First-principles data

| Crystal | Symmetry | Theory | C44 [GPa] | C55 [GPa] | C66 [GPa] |
|---|---|---|---|---|---|
| YBCO6.5 (Ba₄Y₂Cu₆O₁₃) | No. 69 | DFT (r2SCAN) | 35.8 | 32.2 | 86.3 |